crystal & symmetry & case & functional & result \\
\hline
LaPdSi2 & Cmcm & - & r²SCAN & density of states within about 0.2 eV of the Fermi energy 0.370 states/eV per atom \\
PtP & R-3m & -4.5% biaxial strain in the (0001) plane, other dimensions held & r²SCAN & density of states within about 0.2 eV of the Fermi energy 0.536 states/eV per atom; average Fermi velocity 5.779 10⁵ m/s; strain energy 87.03 meV atom⁻¹; avg. in-plane stress (+ = tension) -21.21 GPa \\
Ti$_4$AuC$_2$As & #187 & uniaxial strain ε = +3% along [11-20] & r²SCAN & density of states within about 0.2 eV of the Fermi energy 0.668 states/eV per atom; strain energy 6.544 meV atom⁻¹; axial stress under uniaxial loading (tensile positive) 5.262 GPa \\
molybdenum diphosphide & #12 & uniaxial strain ε = +2.4% along [001] & LDA & density of states within about 0.2 eV of the Fermi energy 0.213 states/eV per atom; strain energy 8.119 meV atom⁻¹; axial stress under uniaxial loading (tensile positive) 7.681 GPa \\